Calculated properties

Calculations on Al2TiMg (space group #123) with GGA-PBEsol yield a ΔH_f of -0.24 eV per atom.

With r2SCAN+rVV10, we obtain for LiAlCl4 (space group I-4) a ΔH_f of -1.95 eV per atom.

With r²SCAN, we obtain for C15 Pd2Sr a ΔH_f of -0.66 eV per atom.

With r²SCAN, we obtain for CuBa2LiAs2 (space group #187) a ΔH_f of -1.02 eV per atom.

With HSE06+D3, we obtain for Zr5Po3Cl22 (space group P1) a ΔH_f of -1.72 eV per atom.

With r²SCAN, we obtain for Ca4GeS5 (space group #79) a ΔH_f of -1.99 eV per atom.

With r²SCAN, we obtain for WTa2Ba4O12 (space group #166) a ΔH_f of -3.14 eV per atom.

With r²SCAN, we obtain for GaZnCsS3 (space group #38) a ΔH_f of -1.13 eV per atom.

Calculations on BiTl2F5 (space group #38) with r2SCAN+rVV10 yield a ΔH_f of -2.26 eV per atom.

With r2SCAN+rVV10, we obtain for RbZnPO4 (space group P21) a ΔH_f of -2.35 eV per atom.

Calculations on PbI2 (space group P63/mmc) with HSE06+D3 yield a ΔH_f of -0.59 eV per atom. When PbI2 (trigonal, P-3m1) is measured, the formation enthalpy is -175.5 kJ/mol (298 K).

With r2SCAN+rVV10, we obtain for Lu2Te7 (space group #12) a ΔH_f of -0.75 eV per atom.

Calculations on AcNaS2 (space group #166) with r²SCAN yield a ΔH_f of -2.10 eV per atom.

Calculations on CuNb2N (space group #194) with GGA-PBE yield a ΔH_f of -0.45 eV per atom.

With r2SCAN+rVV10, we obtain for NiAs-type vanadium monotelluride a ΔH_f of -0.63 eV per atom.

With r2SCAN+rVV10, we obtain for La2BaSe4 (space group #122) a ΔH_f of -2.38 eV per atom.

With r2SCAN+rVV10, we obtain for KHTe (space group #160) a ΔH_f of -0.62 eV per atom.

Calculations on ScB2C2 (space group #55) with r²SCAN yield a ΔH_f of -0.54 eV per atom.

With r²SCAN, we obtain for Y2AlSi2 (space group P4/mbm) a ΔH_f of -0.77 eV per atom.

Calculations on GaRuY5 (space group #5) with r²SCAN yield a ΔH_f of -0.36 eV per atom.

Calculations on MnY2H6 (space group #225) with r²SCAN yield a ΔH_f of -0.56 eV per atom.

With r²SCAN, we obtain for LiCaBr3 (space group Imm2) a ΔH_f of -2.06 eV per atom.

Calculations on SnLiP (space group #186) with r²SCAN yield a ΔH_f of -0.36 eV per atom.

With GGA-PBEsol, we obtain for HfZrN (space group P3m1) a ΔH_f of -1.32 eV per atom.

With r²SCAN, we obtain for LiMgIrH6 (space group F-43m) a ΔH_f of -0.49 eV per atom.

With r2SCAN+rVV10, we obtain for Hg5Ti3Zr (space group #107) a ΔH_f of -0.16 eV per atom.

With r²SCAN, we obtain for Mo2CsSbO8 (space group #27) a ΔH_f of -2.03 eV per atom.

Calculations on ScGeAsS2 (space group #31) with r²SCAN yield a ΔH_f of -1.15 eV per atom.

Calculations on Ta2LaLi2O7 (space group #139) with r²SCAN yield a ΔH_f of -3.04 eV per atom.

Calculations on AlPdGe (space group #216) with r²SCAN yield a ΔH_f of -0.45 eV per atom.

Calculations on ZnBeCaAs2 (space group #156) with r²SCAN yield a ΔH_f of -0.74 eV per atom.

With rev-vdW-DF2, we obtain for Se (space group Pbca) a ΔH_f of 0.14 eV per atom. Measurements on Se (amorphous, vitreous) find a formation enthalpy of 0.0518 eV/atom (298 K).